[HLE17] Lu1 O9 Sc2 Y3 in P3m1: hole mass (harmonic mean over directions) = 1.288 m_e
[GGA-PBEsol] C4 Si1 in R3m: hole mass (harmonic mean over directions) = 0.555 m_e
[BEEF-vdW] TiGeO4 in I-4, +0.75% biaxial strain in the (001) plane (remark: doubtful): hole mass (harmonic mean over directions) = 3.145 m_e
[r2SCAN-L] delafossite ScCuO2 in R-3m (remark: doubtful): hole mass (harmonic mean over directions) = 1.010 m_e